According to PET-OMat-S+D3(BJ) (machine-learned potential), monoclinic HfSnS<sub>2</sub>Se<sub>2</sub> [Pm] (remark: without LO-TO splitting) has a top optical phonon of 312 cm-1. At the DFT-LDA level, β-SiC shows a computed widest gap near the Fermi level of 1.301 eV and a computed gap between filled and empty levels of 1.301 eV. Experimentally, SiC (F-43m) has a band gap of 2.4 eV (3C, zincblende, 298 K). According to DFT (PBEsol), Fe<sub>Ir</sub> in tetragonal IrO<sub>2</sub> [P4<sub>2</sub>/mnm] (1 of 8 replaced) has a lattice constant a of 4.462 Å, a lattice constant c of 3.128 Å, a mean distance from the doped site to its 6 nearest neighbours of 1.911 Å and a change in volume per atom of -2.165 %. At the MACE-MPA-0 (machine-learned potential) level, orthorhombic MnW<sub>3</sub>Co<sub>2</sub>Ni<sub>2</sub> [Fmm2] shows a bulk modulus of 235 GPa. According to DFT-LDA, rhombohedral BiSbSe<sub>2</sub>S [R3m] has a hole mass (harmonic mean over directions) of 0.644 m_e. At the vdW-DF-cx level, a (111) film of PdAu3 (about 9 Å thick, with Cd for the outermost Au) (remark: doubtful) shows a density of states within about 0.2 eV of the Fermi level of 0.393 states/eV per atom. At the DFT (r2SCAN) level, the wurtzite AlP (10-10) surface [P6<sub>3</sub>mc] (film thickness 10.0 Å) shows an electron affinity of 3.7 eV. According to PBE+D3, the (110) surface of Cs2LiCl3 [Cmcm] (8.4 Å film) has an ionization energy of 5.2 eV.